rhombohedral HfCaO₂F₂ [#160] | DFT-PBEsol | cell length a 3.668 Å | c 18.54 Å | ρ 6.655 g/cm³ | avg. NN distance rNN 2.139 Å | mean Ca–neighbor distance (8 nearest neighbors) 2.390 Å
Ni [Fm-3m], Pd substituting for Ni, 1 in 27 | DFT-PBEsol | cell length a 3.483 Å | average nearest-neighbor distance at the 12-coordinate dopant site 2.501 Å | relative change in mean atomic volume 1.681 %
trigonal V₂ZrCN₂ [#156] | DFT-PBEsol | cell length a 3.030 Å | c 7.330 Å | ρ 6.641 g/cm³ | avg. NN distance rNN 2.099 Å | shortest interatomic distance 2.054 Å
tetragonal Ni₃Pt₃CoPd [#115] | DFT-PBEsol | cell length a 3.717 Å | c 7.412 Å